Within ωB97X-D3(BJ), gaseous GeMe2(NMe2)⁻ (singlet, anion of: (dimethylamido)dimethylgermanium) is found to have a center-to-ligand d_min(Ge–C) of 2.033 Å, a largest Ge–C separation between centre and ligand of 2.049 Å, an internuclear separation R(Ge–N) of 1.959 Å, a C–Ge–C angle of 95 degrees, a smallest carbon–germanium–nitrogen angle of 97 degrees and a θ_max(C–Ge–N) of 99 degrees.

Within ωB97X-D3(BJ), gaseous GeCpCl3⁺ (doublet, cation of: trichloro(cyclopentadienyl)germane) is found to have a center-to-ligand d_min(Ge–C) of 2.020 Å, a largest Ge–C separation between centre and ligand of 3.689 Å, a Ge–Cl interatomic distance (central atom to ligand) of 2.094 Å, a θ_min(Cl–Ge–Cl) of 112 degrees, a max. bond angle Cl-Ge-Cl of 113 degrees and a narrowest Cl-Ge-Cp angle of 83 degrees.

Within ωB97X-D3(BJ), gaseous GeCpCl3 (name: trichloro(cyclopentadienyl)germane) is found to have a center-to-ligand d_min(Ge–C) of 1.945 Å, a largest Ge–C separation between centre and ligand of 3.579 Å, a center-to-ligand d_min(Ge–Cl) of 2.118 Å, a largest Ge–Cl separation between centre and ligand of 2.130 Å, a θ_min(Cl–Ge–Cl) of 107 degrees and a max. bond angle Cl-Ge-Cl of 108 degrees.

Within ωB97X-D3(BJ), gaseous GeMe(vinyl) (name: methyl(vinyl)germanium) is found to have a center-to-ligand d_min(Ge–C) of 1.966 Å, a largest Ge–C separation between centre and ligand of 1.988 Å and a C–Ge–C angle of 97 degrees.

gaseous GeMe3(NH2) (name: aminotrimethylgermane) was studied in ωB97X-D3(BJ), where its center-to-ligand d_min(Ge–C) equals 1.947 Å, its largest Ge–C separation between centre and ligand equals 1.957 Å, its internuclear separation R(Ge–N) equals 1.853 Å, its θ_min(C–Ge–C) equals 110 degrees, its max. bond angle C-Ge-C equals 112 degrees and its smallest carbon–germanium–nitrogen angle equals 106 degrees.

gaseous GeMe3Cl⁺ (doublet, cation of: chlorotrimethylgermane) was studied in ωB97X-D3(BJ), where its center-to-ligand d_min(Ge–C) equals 1.915 Å, its largest Ge–C separation between centre and ligand equals 2.296 Å, its internuclear separation R(Ge–Cl) equals 2.097 Å, its θ_min(C–Ge–C) equals 100 degrees, its max. bond angle C-Ge-C equals 126 degrees and its smallest carbon–germanium–chlorine angle equals 97 degrees.

Within ωB97X-D3(BJ), gaseous GeEt4⁺ (doublet, cation of: tetraethylgermane) is found to have a center-to-ligand d_min(Ge–C) of 1.933 Å, a largest Ge–C separation between centre and ligand of 2.291 Å, a θ_min(C–Ge–C) of 98 degrees and a max. bond angle C-Ge-C of 117 degrees.

gaseous GeMe2(tBu)⁻ (singlet, anion of: (tert-butyl)dimethylgermanium) was studied in ωB97X-D3(BJ), where its center-to-ligand d_min(Ge–C) equals 2.042 Å, its largest Ge–C separation between centre and ligand equals 2.076 Å, its θ_min(C–Ge–C) equals 96 degrees and its max. bond angle C-Ge-C equals 99 degrees.

gaseous GeCpMe3 (name: (cyclopentadienyl)trimethylgermane) was studied in ωB97X-D3(BJ), where its center-to-ligand d_min(Ge–C) equals 1.952 Å, its largest Ge–C separation between centre and ligand equals 3.599 Å, its θ_min(C–Ge–C) equals 110 degrees, its max. bond angle C-Ge-C equals 111 degrees, its narrowest C-Ge-Cp angle equals 86 degrees and its largest C–Ge–cyclopentadienyl angle equals 119 degrees.